Computed values

Compound & Symmetry & Case & Theory & Remark & Result \\
\hline
m-HfO2 & - & complex of W substituting for Hf and Si substituting for Hf, charge 0, spin 1, about C1 symmetry, nucleus: O with 1 Si at 1.70 Å, 1 W at 2.36 Å and 2 Hf at 2.42 to 2.77 Å, 2.36 Å from the atom with the most spin & DD-PBE0 on HSE06 geometries & - & isotropic hyperfine parameter a for ¹⁷O -12.8 MHz; ¹⁷O anisotropic hfi parameter (A∥ − a)/2 -1.65 MHz; ¹⁷O nuclear quadrupole coupling e²Qq/h -5.65 MHz; net spin within the atom's Voronoi cell 0.043 electrons \\
Si-terminated MnP-type RhSi(011) with one Si atom replaced by Nb at a depth of 4.2 Å & - & indices refer to a cell with b < a < c & rev-vdW-DF2 & this method missed its lab check on pure metals; a whole plane shifted sideways, so it may depend on the slab's size & E_sub (Nb replacing Si, solid Nb and Si as references) 2.15 eV \\
near-interface Al_Zr in an a-ZrO2/a-Al2O3 stack & - & interface 1, depth 2.7 Å into a-ZrO2, 8 oxygen neighbors & HSE06 & one site in one model; a metastable level; not converged with the cell's size; this method missed its lab check & defect level (0/-1) above E_V of a-ZrO2 1.18 eV; E_CBM(a-ZrO2) − ε(0/-1) 3.88 eV; defect level (0/-1) above E_V of a-Al2O3 1.22 eV; E_CBM(a-Al2O3) − ε(0/-1) 4.22 eV \\
Be-for-Ni substitution in amorphous Ni60Nb40 & - & mean value over the sites sampled & r2SCAN & not checked against measurements; a learned potential made the glass; only 2 sites gave a value & substitution energy relative to bulk Be and bulk Ni -0.01 eV \\
amorphous ternary oxide containing indium and zinc in a mole ratio of 1 to 1 & - & O atom (bonded to 2 In and 2 Zn; 3.40 Å from the defect) at interstitial H (charge -1; as a hydroxyl; nearest metals In at 2.2 Å, Zn at 2.3 Å, Zn at 2.3 Å, Zn at 2.5 Å and Zn at 2.8 Å) & r2SCAN & such values missed their lab check; a learned potential made the glass; it may ionize in a larger cell; metals trap two of the electrons, and in HSE06 such forms are almost never as stable as charge +1 & nuclear quadrupole coupling constant C_Q of ¹⁷O 4.30 MHz; quadrupolar asymmetry parameter η_Q 0.59 \\
β-Si3N4(0001) with 6.0 NH2 and 6.0 NH per nm² & - & reaction Fe(CO)5 → Fe(CO)4* + CO (neutral ligand's displacement), 1.50 nm² cell & transition-state theory on rev-vdW-DF2//r2SCAN+rVV10 & not checked against measurements & log10(rate/s⁻¹) per free site from the gas at 1 Torr, 100 °C -14.8; log10(rate/s⁻¹) per free site from the gas at 1 Torr, 200 °C -11.4; log10(rate/s⁻¹) per free site from the gas at 1 Torr, 300 °C -9.1; log10(rate/s⁻¹) per free site from the gas at 1 Torr, 400 °C -7.5; log k (base 10, s⁻¹) referenced to the adsorbed state, T = 100 °C -6.8; log k (base 10, s⁻¹) referenced to the adsorbed state, T = 200 °C -2.5 \\
gaseous Ti(NMe2)3(SMe) & - & name: tris(dimethylamido)(methanethiolato)titanium & PBE0-D3(BJ)//ωB97X-D3(BJ) & not checked against measurements & vertical ionisation energy (VIE) 7.38 eV; adiabatic IP 6.95 eV; electron affinity (adiabatic) 0.73 eV; anion vertical electron detachment energy (VEDE) 1.22 eV \\
adsorbed magnesium cluster of 4 atoms on single-layer MoSe2 & - & most stable structure located, not reacted with the substrate & r2SCAN+rVV10 & this method missed its lab check; a larger cell may hold a lower, longer shape & binding energy per atom relative to isolated adatoms (positive = bound) 0.39 eV; adatom detachment energy (one atom, final state an isolated adatom) 0.48 eV; ΔE per atom relative to bulk metal 1.00 eV; per-atom atomization energy of the supported cluster, to free atoms and the bare surface 0.81 eV; energy cost of dividing into two surface-bound clusters with 2 and 2 atoms 0.77 eV \\
Pd monomer on Al(111) & - & - & r2SCAN+rVV10 & this method missed its lab check on metal adatoms & E_b of the adatom relative to the free atom (negative = bound) -4.587 eV \\
ZnO & - & complex of Li substituting for Zn and Li substituting for Zn, charge -1, spin 1/2, about C1 symmetry, nucleus: Zn with 4 O at 1.93 to 1.99 Å, 3.55 Å from the atom with the most spin & r2SCAN on HSE06 geometries & the isotropic part lacks core polarization & isotropic part of the zinc-67 hyperfine coupling -3.93 MHz; Zn-67 anisotropic HFCC A_dip (A∥ = A_iso + 2A_dip) -0.45 MHz \\
second TS in the neutral hydrolysis of the Si-N linkage of the SiF3-NHSiF3 silicon nitride cluster in water & - & 3 further explicit waters, in pure water, associative path; at this point: H transfer & ωB97M-V/SMD//B3LYP-D4 & - & Wiberg bond index (WBI) for the Si-N bond to the departing group 0.71; q_IAO(central Si) 2.00 e; q_IAO(leaving N) -1.23 e \\
S diffusion toward the bulk at the Pd(111) surface & - & sulfur at 1.7 atoms per nm², moving from its lowest energy minimum at depths up to 2.15 Å to its lowest at depths of 2.15 to 4.3 Å & rev-vdW-DF2 & not checked against measurements; a host atom moved far off its site; the saddle leads to a state with a displaced host atom & overall activation energy (no ZPE) 1.64 eV; shift in activation energy due to zero-point vibrations -0.02 eV; attempt frequency ν_0 (T = 300 °C) 5.5e+12 s⁻¹ \\
monoclinic-phase (001) HfO2 on top of a-SiO2 & - & O atom (bonded to 2 Si at 1.63 to 1.98 Å and 1 Hf at 2.16 Å; 2.5 Å from the defect's centre; 0.7 Å into the amorphous SiO2 from the interface) at interstitial H (charge -1; 3.1 Å into the amorphous SiO2 from the interface) in a stack & PBEsol ΔSCF on HSE06 geometries & atoms' shifts narrowly missed their lab check; one small model of the interface; includes this model's interface dipole & ΔE_B(O 1s) relative to the average inside defect-free monoclinic HfO2 0.68 eV; initial-state contribution to the O 1s core-level shift relative to the average line inside defect-free monoclinic HfO2 -0.11 eV; final-state (screening) contribution to the O 1s binding-energy shift with respect to the mean peak position inside the monoclinic HfO2 without the defect 0.79 eV \\
zinc-blende CdTe & F-43m & Nb on Cd's site & DD-RSH-CAM & spin-orbit coupling matters here, and is left out; less sure for a partly filled d or f shell & transition level ε(+1/0) measured from the VBM 1.67 eV; donor ionization energy (+1/0) 0.29 eV \\
BN & F-43m, no. 216 & vanadium hopping between interstitial positions, path: the lowest for long-range travel, charge +2 & PBEsol & a change of spin could lower the barrier; a rival form or path lies close; not checked against measurements & migration volume ΔV_m = ∂E_m/∂P -1.5 Å3; rate of change of the diffusion barrier with equibiaxial tensile strain in the (001) plane, lowest value over orientations 50 meV/%; highest slope of migration energy vs. tensile biaxial strain in the (001) plane among hop orientations 61 meV/%; min. dE_m/dε over orientations (uniaxial stress ∥ [110], tensile ε > 0) -35 meV/%; upper limit over orientations of the slope of hopping barrier versus tensile strain, uniaxial loading along [110] 85 meV/% \\
amorphous ternary oxide containing indium and zinc in a mole ratio of 5 to 1 & - & In atom (neighbours O at 2.02, 2.05, 2.11, 2.22 and 2.23 Å; nearest metal In at 3.26 Å; 2.85 Å from the defect) at interstitial H (charge +1; as a hydroxyl; nearest metals In at 2.6 Å, In at 2.8 Å, In at 2.9 Å, In at 2.9 Å and In at 3.1 Å) & LAK on r2SCAN geometries & such values missed their lab check, which had only other elements; a learned potential made the glass & ¹¹⁵In quadrupole coupling C_Q (eQV_zz/h) 257 MHz; quadrupolar asymmetry parameter η_Q 0.67 \\